Calculated properties

compound  case  theory  remark  result
transition state for P diffusion into Nb(110)  1.6 P nm⁻², linking the most stable surface site with the most stable site at a depth of 2.15–4.3 Å  rev-vdW-DF2  -  maximum relaxation distance of any host atom 0.68 Å; energy penalty for host lattice deformation 3.45 eV
the transition state for diffusion of O into the stepped Rh(211) surface  1.4 O atoms/nm², between its most stable site up to 2.15 Å deep and that 2.15 to 4.3 Å deep  rev-vdW-DF2  -  maximum relaxation distance of any host atom 0.37 Å; energy penalty for host lattice deformation 1.88 eV
B_ad on ZrSi2(021) (Si termination)  c shortest, b longest, 1.6 B atoms per nm², ground-state site  rev-vdW-DF2  -  maximum relaxation distance of any host atom 0.16 Å; energy penalty for host lattice deformation 0.17 eV
atomic C on the Al-terminated Al3Ta(110) surface  1.4 C atoms/nm², most stable site  rev-vdW-DF2  -  maximum relaxation distance of any host atom 0.23 Å; energy penalty for host lattice deformation 0.39 eV
the transition state for diffusion of C into the Ni/Si-terminated NiSi(010) surface  axes b < a < c, 1.7 C atoms/nm², between its most stable site up to 2.15 Å deep and that 2.15 to 4.3 Å deep  rev-vdW-DF2  the saddle leads to a state with a displaced host atom  maximum relaxation distance of any host atom 1.52 Å; energy penalty for host lattice deformation 1.79 eV
transition state for Cl diffusion into Ti(0001)  Cl at 1.9 at./nm², between its strongest binding sites on the surface and within 2.15 Å below it  rev-vdW-DF2  magnetic, but relaxed without spin  maximum relaxation distance of any host atom 0.91 Å; energy penalty for host lattice deformation 1.88 eV
transition-state structure for Cl diffusing into NbSi2(10-12) (Si termination)  Cl at 1.0 at./nm², between its strongest binding sites on the surface and within 2.15 Å below it  rev-vdW-DF2  -  maximum relaxation distance of any host atom 1.77 Å; energy penalty for host lattice deformation 5.65 eV
Al-terminated Al3Ti(110) with subsurface interstitial F  energetically most favourable site 2.15–5 Å into the slab, at 1.4 F atoms per square nanometre  rev-vdW-DF2  -  maximum relaxation distance of any host atom 0.39 Å; energy penalty for host lattice deformation 1.01 eV
TS for N hopping inward at Co(0001) in its ferromagnetic state  most weakly bound N adatom at a coverage of 10.5 atoms/nm² (5 per cell), the rest remaining adsorbed, between its most stable surface site and its most stable subsurface site within 2.15 Å of the surface  rev-vdW-DF2  -  maximum host displacement Δr_max due to all N atoms in the cell 0.39 Å; energy cost of the host-lattice distortion caused by all N atoms in the cell together 1.67 eV
transition state for H diffusion into Cu(100)  15.4 H nm⁻² adsorbed layer with 9 atoms per cell, most weakly bound atom, between its lowest-energy site at depth 0 to 2.15 Å and that at depth 2.15 to 4.3 Å, other atoms of the layer left on the surface  rev-vdW-DF2  the saddle leads to a state with another adatom moved  maximum host displacement Δr_max due to all H atoms in the cell 0.26 Å; energy cost of the host-lattice distortion caused by all H atoms in the cell together 0.63 eV
transition state for diffusion of N into the stepped Ir(211) surface  9.6 N nm⁻² adsorbed layer with 7 atoms per cell, most weakly bound atom, between its lowest-energy site at depth 0 to 2.15 Å and that at depth 2.15 to 4.3 Å, other atoms of the layer left on the surface  rev-vdW-DF2  -  maximum host displacement Δr_max due to all N atoms in the cell 1.67 Å; energy cost of the host-lattice distortion caused by all N atoms in the cell together 6.68 eV
the transition state for diffusion of P into the Si-terminated C49-TiSi2(021) surface  axes a < c < b, 1.2 P atoms/nm², between its most stable site up to 2.37 Å deep and that 2.37 to 4.73 Å deep  rev-vdW-DF2  the real surface would probably be partly covered by its own adatoms; the saddle leads to a state with a displaced host atom  maximum relaxation distance of any host atom 0.57 Å; energy penalty for host lattice deformation 3.03 eV